Simulation summary

When a 2D sheet of HgZnI4 is calculated with DFT-LDA, the calculated Eg is 1.1 eV.